HSE06 gives trigonal PbCrOsO6 (P312, no. 149) a computed bandgap energy of 0.72 eV.